An In atom (bonded to 6 O; to 5 O without the defect; 3.29 Å from the defect) at interstitial H (charge -1; as H on metal; nearest metals In at 1.8 Å, Zn at 2.0 Å, Zn at 2.5 Å, Ga at 3.2 Å and Zn at 3.2 Å) in melt-quenched amorphous InGaZnO4 (quench rate 270 K/ps) was studied in HSE06 on r2SCAN geometries (remark: such values missed their lab check, which had only other elements; a learned potential made the glass; usually not the lowest form at this charge; includes a lasting rearrangement of the glass; the sign means little, as η is near 1), where its quadrupole coupling C_Q of ¹¹⁵In equals 209 MHz.